DFT-r2SCAN run on Y6PuO12 [R-3] finished: volume per atom = 14.0 Å³/atom
r²SCAN+rVV10 run on rubidium neptunium tin selenide Rb₃Np₃SnSe₈ [No. 10] finished: volume per atom = 33.0 Å³/atom